Computed values

Compound & Symmetry & Theory & Theoretical electronic band gap [eV] \\
\hline
K3RbSeTe4 & #160 & GGA-PBE & 0.97 \\